We ran r²SCAN on r²SCAN+rVV10 geometries on a Cl atom (bonded to Si; one of 2 alike) of intact adsorbed SiCl4 on clean (110) surface of RuAl (surface coverage 1.00 nm⁻²) (remark: at best metastable, as a reacted form is lower) and found that its atoms-in-molecules (AIM) charge on Cl in the ground state is -0.72 e.
We ran r²SCAN on r²SCAN+rVV10 geometries on a Cl atom (bonded to 3 Ir of the surface) of reacted Si2Cl6 (split into Cl2Si (on Ir), Cl3Si (on Ir) and Cl (on Ir)) on uncovered (111) face of iridium (surface coverage 0.98 nm⁻²) (remark: other products may be lower) and found that its atoms-in-molecules (AIM) charge on Cl in the ground state is -0.34 e, its Bader charge on core-ionised Cl, counting the hole's positive charge is 0.02 e and its adsorbate's uptake of Bader electrons in response to core ionisation (overstates the charge transfer) is 0.71.
We ran r²SCAN on r²SCAN+rVV10 geometries on a Cl atom (bonded to Hf, and to Ru of the surface; one of 2 alike) of intact adsorbed HfCl4 on Ru(0001) with one hcp-bound O atom per four top-layer Ru atoms (2×2 periodicity) (surface coverage 0.99 nm⁻²) and found that its atoms-in-molecules (AIM) charge on Cl in the ground state is -0.59 e, its Bader charge on core-ionised Cl, counting the hole's positive charge is -0.01 e and its adsorbate's uptake of Bader electrons in response to core ionisation (overstates the charge transfer) is 0.53.
We ran r²SCAN on r²SCAN+rVV10 geometries on a Cl atom (in Cl2Si; bonded to Si; accepting 2 H bonds from N; one of 2 alike) of the adsorbed product of the step N-H* + N-SiCl3* → (N)2SiCl2* + HCl (earlier: SiCl4 binds at N-H and loses Cl as HCl) on β-Si3N4(0001) with 6.0 NH2 and 6.0 NH per nm² (coverage 0.67 per nm²) (remark: the product may have lower forms) and found that its atoms-in-molecules (AIM) charge on Cl in the ground state is -0.77 e, its Bader charge on core-ionised Cl, counting the hole's positive charge is -0.03 e, its adsorbate's uptake of Bader electrons in response to core ionisation (overstates the charge transfer) is 0.24 and its difference between the highest and lowest initial-state Cl 2p3/2 shifts of like atoms is 0.21 eV.
When a Cl atom (bonded to 3 Mo of the surface; one of 3 alike) of reacted Si(nPr)Cl3 (split into C3H7Si (on Mo) and 3 × Cl (on Mo)) on bare Mo(110) (coverage 0.89 per nm²) is calculated with r²SCAN on r²SCAN+rVV10 geometries (remark: other products may be lower), the atoms-in-molecules (AIM) charge on Cl in the ground state is -0.64 e, the Bader charge on core-ionised Cl, counting the hole's positive charge is -0.11 e, the adsorbate's uptake of Bader electrons in response to core ionisation (overstates the charge transfer) is 0.53 and the difference between the highest and lowest initial-state Cl 2p3/2 shifts of like atoms is 0.12 eV.
When a Cl atom (in Cl2HHf; bonded to Hf; one of 2 alike) of the adsorbed product of the step O-HfCl3* + H2 → O-HfHCl2* + HCl (earlier: HfCl4 binds at O-H and loses Cl as HCl) on α-cristobalite SiO2(101) with 4.9 single silanols per nm² (coverage 0.61 per nm²) is calculated with r²SCAN on r²SCAN+rVV10 geometries (remark: the product may have lower forms), the atoms-in-molecules (AIM) charge on Cl in the ground state is -0.61 e, the Bader charge on core-ionised Cl, counting the hole's positive charge is 0.12 e, the adsorbate's uptake of Bader electrons in response to core ionisation (overstates the charge transfer) is 0.16 and the difference between the highest and lowest initial-state Cl 2p3/2 shifts of like atoms is 0.24 eV.
We ran r²SCAN on r²SCAN+rVV10 geometries on a Cl atom (in C3H7Cl2Si; bonded to Si, and to Zr of the surface; Cl-Si 2.25 Å, Cl-surface Zr 2.73 Å) of reacted Si(nPr)Cl3 (split into C3H7Cl2Si (on O and Zr) and Cl (on Zr)) on hydroxylated monoclinic ZrO2(-111), with 4.5 bridging OH per nm² (coverage 0.75 per nm²) (remark: other products may be lower) and found that its atoms-in-molecules (AIM) charge on Cl in the ground state is -0.74 e, its Bader charge on core-ionised Cl, counting the hole's positive charge is -0.02 e and its adsorbate's uptake of Bader electrons in response to core ionisation (overstates the charge transfer) is 0.17.
When a Cl atom (bonded to Si, and to Al of the surface) of intact adsorbed SiCl4 on pristine α-Al2O3(0001) (surface coverage 0.73 nm⁻²) is calculated with r²SCAN on r²SCAN+rVV10 geometries (remark: at best metastable, as a reacted form is lower), the atoms-in-molecules (AIM) charge on Cl in the ground state is -0.75 e, the Bader charge on core-ionised Cl, counting the hole's positive charge is -0.02 e and the adsorbate's uptake of Bader electrons in response to core ionisation (overstates the charge transfer) is 0.10.
We ran r²SCAN on r²SCAN+rVV10 geometries on a Cl atom (bonded to Ta, and to Rh of the surface; one of 2 alike) of intact adsorbed TaCl5 on uncovered (111) face of rhodium (surface coverage 1.01 nm⁻²) and found that its atoms-in-molecules (AIM) charge on Cl in the ground state is -0.48 e, its Bader charge on core-ionised Cl, counting the hole's positive charge is -0.01 e and its adsorbate's uptake of Bader electrons in response to core ionisation (overstates the charge transfer) is 0.71.
When a Cl atom (bonded to 3 W of the surface) of the adsorbed product of the step MoO2Cl2 → MoO2Cl* + Cl* on uncovered (110) face of tungsten (surface coverage 0.88 nm⁻²) is calculated with r²SCAN on r²SCAN+rVV10 geometries (remark: the product may have lower forms), the atoms-in-molecules (AIM) charge on Cl in the ground state is -0.61 e, the Bader charge on core-ionised Cl, counting the hole's positive charge is -0.11 e and the adsorbate's uptake of Bader electrons in response to core ionisation (overstates the charge transfer) is 0.56.
When an interstitial Cl atom in cubic gold dialuminide in Fm-3m (additional low-lying site, Cl located 1.67 Å from the nearest unrelaxed Al position and adjacent to 2 Al and 2 Au, host Al relaxed away from the lattice sites) is calculated with r2SCAN, the QTAIM atomic charge q(Cl) is -0.92 e and the Cl Bader volume is 20.1 Å³.
When a Cl atom (bonded to 3 Co of the surface; one of 2 alike) of the adsorbed product of the step MoCl4* → MoCl3* + Cl* (earlier: MoCl5 dissociates at its bond to Cl) on bare Co(0001) (coverage 1.19 per nm²) is calculated with r²SCAN on r²SCAN+rVV10 geometries (remark: the product may have lower forms), the atoms-in-molecules (AIM) charge on Cl in the ground state is -0.52 e, the Bader charge on core-ionised Cl, counting the hole's positive charge is -0.03 e and the adsorbate's uptake of Bader electrons in response to core ionisation (overstates the charge transfer) is 0.63.
We ran r²SCAN on r²SCAN+rVV10 geometries on a Cl atom (bonded to Mo, and to Al of the surface; one of 4 alike) of intact adsorbed MoCl5 on clean (110) surface of NiAl (surface coverage 1.08 nm⁻²) (remark: may be in another magnetic state) and found that its atoms-in-molecules (AIM) charge on Cl in the ground state is -0.71 e, its Bader charge on core-ionised Cl, counting the hole's positive charge is -0.09 e and its adsorbate's uptake of Bader electrons in response to core ionisation (overstates the charge transfer) is 0.58.
We ran r²SCAN on r²SCAN+rVV10 geometries on a Cl atom (in C3H7Cl2Si; bonded to Si; one of 2 alike) of reacted Si(nPr)Cl3 (split into C3H7Cl2Si (on O) and Cl (on Hf)) on amorphous HfO2 bearing 6.7 OH groups per square nanometer (surface coverage 0.84 nm⁻²) (remark: one small patch, and a learned potential made the glass; other products may be lower) and found that its atoms-in-molecules (AIM) charge on Cl in the ground state is -0.77 e, its Bader charge on core-ionised Cl, counting the hole's positive charge is 0.01 e and its adsorbate's uptake of Bader electrons in response to core ionisation (overstates the charge transfer) is 0.11.
When a Cl atom (bonded to 3 Cu of the surface) of reacted MoOCl4 (split into Cl3MoO (on Cu) and Cl (on Cu)) on uncovered (111) face of copper (surface coverage 1.14 nm⁻²) is calculated with r²SCAN on r²SCAN+rVV10 geometries (remark: other products may be lower), the atoms-in-molecules (AIM) charge on Cl in the ground state is -0.53 e, the Bader charge on core-ionised Cl, counting the hole's positive charge is -0.02 e and the adsorbate's uptake of Bader electrons in response to core ionisation (overstates the charge transfer) is 0.60.
When a Cl atom (bonded to Si of the surface) of reacted SiMeCl3 (split into CH3Cl2Si (on Ni and Si) and Cl (on Si)) on bare, unpassivated NiSi(010) (space group No. 62, Pnma setting, b shortest) (surface coverage 0.89 nm⁻²) is calculated with r²SCAN on r²SCAN+rVV10 geometries (remark: the thin slab distorts; the surface is metastable, as it has a lower form; other products may be lower), the atoms-in-molecules (AIM) charge on Cl in the ground state is -0.77 e, the Bader charge on core-ionised Cl, counting the hole's positive charge is -0.09 e and the adsorbate's uptake of Bader electrons in response to core ionisation (overstates the charge transfer) is 0.44.